Calculated properties

We ran r2SCAN+rVV10 on Fr₄TiSe₄ [I4̄2m] and found that its electron mass m* in the basal (ab) plane is 3.1 m0 and its electron effective mass along c is 2.5 m0.
We ran r2SCAN+rVV10 on Cs2AgSb [Cmcm] and found that its electron effective mass along b is 0.43 m0, its electron effective mass along c is 0.43 m0 and its electron effective mass along a is 0.59 m0.
We ran r2SCAN+U on Mg₂NbVO₆ [R3] and found that its electron mass m* in the basal (ab) plane is 10 m0 and its electron effective mass along c is 6.5 m0.
We ran r2SCAN+rVV10 on Rb2BaPaSe4 [P2/m] and found that its electron effective mass along b is 2.9 m0 and its effective mass of conduction electrons along a direction inclined 17° to the reciprocal lattice vector a* is 25 m0.
We ran r2SCAN+U on YMnFeO5 [Pbam] and found that its electron effective mass along b is 1.6 m0, its electron effective mass along a is 2.2 m0 and its electron effective mass along c is 6.8 m0.
When YAuTe2 [P-421m] is calculated with r2SCAN+rVV10, the electron mass m* in the basal (ab) plane is 0.21 m0 and the electron effective mass along c is 0.76 m0.
We ran r2SCAN+rVV10 on Y(NH₃)Br₃ [P1̄] and found that its effective mass of electrons at an angle of 11° to [011̄] is 1.3 m0, its electron effective mass at 12° from the a axis is 2.8 m0 and its effective mass of electrons at an angle of 10° to [11̄1̄] is 7.2 m0.
When LiCd₂IO₆ [R3̄] is calculated with r²SCAN, the electron mass m* in the basal (ab) plane is 0.34 m0 and the electron effective mass along c is 0.33 m0.
We ran r²SCAN on TlOs(SO₄)₂ [C2/m] and found that its electron mass 11° off the c-axis is 31 m0 and its electron effective mass along b is 35 m0.
We ran r²SCAN on Sr₂PdUO₆ [C2/m] and found that its electron effective mass along b is 1.6 m0 and its electron effective mass along c is 1.7 m0.
When Rb5Zr2F13 [C2/m] is calculated with r²SCAN, the effective electron mass at 6° to the ab-plane normal is 3.7 m0, the electron effective mass at 6° from the a axis is 6.1 m0 and the electron effective mass along b is 6.6 m0.
When NpTa₂N₅ [Cmcm] is calculated with r²SCAN, the electron effective mass along c is 2.6 m0, the electron effective mass along b is 3.8 m0 and the electron effective mass along a is 5.5 m0.
We ran r2SCAN+U on FrMnAtO6 [P312] and found that its electron mass m* in the basal (ab) plane is 0.95 m0 and its electron effective mass along c is 2.0 m0.
When C₂H₄LiNaO₅ [P1̄] is calculated with r2SCAN+rVV10, the electron effective mass at 6° from the a axis is 1.4 m0 and the electron effective mass at 5° from the b axis is 11 m0.
We ran r2SCAN+rVV10 on BaCmCl₅ [C2/c] and found that its effective mass of electrons at an angle of 11° to [101̄] is 43 m0.
When CaBiBS4 [C2/m] is calculated with r2SCAN+rVV10, the effective mass of electrons at an angle of 23° to [101] is 0.29 m0, the electron effective mass along b is 0.42 m0 and the effective mass of electrons in the [101̄] direction is 1.9 m0.
We ran r²SCAN on Cu2ZnSnSe3S [P1] and found that its electron mass 19° off the c-axis is 0.068 m0, its electron effective mass at 12° from the a axis is 0.072 m0 and its m_e* at 12° from the (010) plane normal is 0.078 m0.
When Na₄IrO₅ [P1̄] is calculated with r²SCAN, the effective electron mass at 8° to the ab-plane normal is 10 m0, the electron effective mass at 21° from the a axis is 43 m0 and the electron effective mass at 12° from the b axis is 47 m0.
We ran r²SCAN on NaLiPdF₅ [C2/c] and found that its electron effective mass at 3° from the a axis is 24 m0.
We ran r2SCAN+U on Na₃Y₃MoO₈ [C2/m] and found that its electron effective mass along b is 1.5 m0 and its electron effective mass along c is 5.7 m0.
We ran r2SCAN+rVV10 on C9H15N3O [P-1] and found that its m_e* at 7° from the (010) plane normal is 2.2 m0, its electron effective mass at 4° from the a axis is 3.5 m0 and its effective electron mass at 2° to the ab-plane normal is 40 m0.
When Rb₂PdC₂ [P3̄m1] is calculated with r²SCAN, the electron mass m* in the basal (ab) plane is 0.90 m0 and the electron effective mass along c is 0.26 m0.
When NpTa4O12 [I4/mmm] is calculated with r²SCAN, the electron mass m* in the basal (ab) plane is 23 m0 and the electron effective mass along c is 12 m0.
When CaZnPF [P4/nmm] is calculated with r²SCAN, the electron mass m* in the basal (ab) plane is 0.21 m0 and the electron effective mass along c is 1.6 m0.
We ran r²SCAN on NaGeS₂ [P2/m] and found that its electron effective mass along b is 0.16 m0, its effective mass of conduction electrons along a direction inclined 7° to the reciprocal lattice vector a* is 0.57 m0 and its electron mass 7° off the c-axis is 0.87 m0.
We ran r2SCAN+rVV10 on C₁₈H₁₄BrNO [P2₁] and found that its electron effective mass along a is 0.72 m0 and its electron effective mass along b is 11 m0.
When CaLaO2I [P21/m] is calculated with r2SCAN+rVV10, the electron effective mass along b is 0.68 m0, the electron mass 5° off the c-axis is 0.84 m0 and the effective mass of conduction electrons along a direction inclined 5° to the reciprocal lattice vector a* is 6.4 m0.
We ran r²SCAN on PbZrO3 [P21/c] and found that its electron effective mass along b is 0.92 m0, its effective mass of electrons at an angle of 8° to [101̄] is 1.1 m0 and its effective mass of electrons at an angle of 12° to [101] is 1.4 m0.